{"compound": "HfZrMoIr", "space_group": "No. 216", "method": "hybrid DFT (HSE06)", "density of states within about 0.4 eV of the Fermi level [states/eV per atom]": 0.669}
{"compound": "Cr3Si-type V₃Ni", "system": "In replacing Ni, 1-in-8 replacement", "method": "mBEEF", "remark": "doubtful: it includes the strain energy of another functional's geometry", "substitution energy [eV]": 1.69}
{"compound": "RbPdF₆", "space_group": "No. 166", "system": "(11-20) surface, slab thickness = 11.6 Å", "method": "DFT (r2SCAN)", "theoretical band gap [eV]": 0.00}
{"compound": "Y₂ScGe₂", "space_group": "No. 127", "system": "(100) surface, slab thickness = 14.5 Å", "method": "DFT-PBEsol", "surface energy [J/m2]": 1.62}
{"compound": "Ca2Ga6SiGe", "space_group": "Amm2", "method": "DFT (r2SCAN)", "density of states within about 0.4 eV of the Fermi level [states/eV per atom]": 0.246}
{"compound": "Bi₅Se₈", "space_group": "No. 216", "method": "DFT (r2SCAN)", "volume [Å³/atom]": 33.8}
{"compound": "YSc2", "space_group": "P-3m1", "system": "Zr substituting for Y, 1 in 9", "method": "r²SCAN+D3(BJ)", "density of states within about 0.4 eV of the Fermi level [states/eV per atom]": 1.602}
{"compound": "Hf₂Zr₂TaS₁₀", "space_group": "No. 164", "system": "neutral S vacancy (site 5 of 5), 45-atom simulation cell, with respect to the elemental phases", "method": "HSE06+D3(BJ)", "remark": "doubtful: it includes the strain energy of another functional's geometry", "formation energy [eV]": 4.95}
{"compound": "BaCa₃Pd", "space_group": "No. 194", "system": "(10-10) surface, slab thickness = 21.1 Å", "method": "DFT-PBEsol", "work function [eV]": 2.55}
{"compound": "YRuSi", "space_group": "P4/nmm", "method": "optB86b-vdW", "density of states within about 0.4 eV of the Fermi level [states/eV per atom]": 0.649}
{"compound": "CaSnS₂", "space_group": "No. 123", "method": "PET-MAD-S 1.6+D3(BJ) (machine-learned potential)", "elastic constant C44 [GPa]": 18.99, "Poisson's ratio (Hill average)": 0.277, "longitudinal speed of sound in a polycrystal [km/s]": 5.087, "transverse speed of sound in a polycrystal [km/s]": 2.825, "elastic Debye temperature [K]": 326.3}
{"compound": "marcasite-type NiSe2", "space_group": "Pnnm", "method": "MS-PBEl", "density of states within about 0.2 eV of the Fermi level [states/eV per atom]": 0.585}
{"compound": "Ca₂SnGeSe₄", "space_group": "No. 10", "system": "neutral interstitial Li, 32-atom simulation cell, with respect to the elemental phases", "method": "DFT-PBEsol", "formation energy [eV]": 0.13}
{"compound": "Cs₂AuCdO", "space_group": "No. 11", "system": "(010) surface, slab thickness = 4.9 Å", "method": "r²SCAN+D3(BJ)", "theoretical band gap [eV]": 1.27}
{"compound": "germanium disulfide (GeS₂)", "space_group": "No. 43", "system": "Si replacing Ge (site 1 of 2), 1-in-12 replacement", "method": "N12", "remark": "doubtful: it includes the strain energy of another functional's geometry", "substitution energy [eV]": -0.93}
{"compound": "Ni₆In₂BiSb", "space_group": "No. 187", "system": "neutral interstitial C, 30-atom simulation cell, with respect to the elemental phases", "method": "MACE-MPA-0 (machine-learned potential)", "formation energy [eV]": 0.67}
{"compound": "W₂Si", "space_group": "No. 70", "system": "(010) surface, slab thickness = 6.3 Å", "method": "r²SCAN+SOC", "remark": "doubtful: it includes the strain energy of another functional's geometry", "surface energy [J/m2]": 2.72}
{"compound": "SrZr₂Pt₂", "space_group": "No. 139", "system": "neutral interstitial O, 25-atom simulation cell, with respect to the elemental phases", "method": "hybrid DFT (HSE06)", "remark": "doubtful: it includes the strain energy of another functional's geometry", "formation energy [eV]": -3.19}
{"compound": "TaCr2", "space_group": "Fd-3m", "system": "Cd substituting for Ta, 1 in 8", "method": "r²SCAN+SOC", "density of states within about 0.4 eV of the Fermi level [states/eV per atom]": 0.754}
{"compound": "indium monosulfide (InS)", "system": "Sn replacing In in a sheet, 1-in-18 replacement", "method": "DFT (r2SCAN)", "remark": "doubtful", "work function [eV]": 4.56}
{"compound": "Co₄Cu", "system": "(110)-oriented film, ~12 Å thick ({210} of the parent cubic lattice), outermost Co replaced by Ru", "method": "DFT (r2SCAN)", "work function [eV]": 4.22}
{"compound": "PtTeSe4", "space_group": "P-1", "system": "sheet, 2 layers", "method": "rVV10", "cleavage energy [J/m2]": 0.47}
{"compound": "HfTiSi", "space_group": "No. 62", "system": "neutral Ti self-interstitial, 24-atom simulation cell, with respect to the elemental phases", "method": "DFT (LDA)", "remark": "doubtful: it includes the strain energy of another functional's geometry", "formation energy [eV]": 3.39}
{"compound": "NpAl₂", "space_group": "No. 227", "system": "Sr replacing Np, Sr doping level: 12.5%", "method": "DFT-PBEsol", "density of states within about 0.4 eV of the Fermi level [states/eV per atom]": 1.780, "spin polarisation near the Fermi level [%]": 68.52, "net spin moment of the cell [μB]": 29.94, "largest spin moment on one atom [μB]": 3.728}